Calculated properties

| crystal | symmetry | case | method | linear-response Curie temperature TC [K] |
|---|---|---|---|---|
| Co4Zn9 | I-43m, No. 217 | transition: Curie | r2SCAN linear response, Monte Carlo | 693 |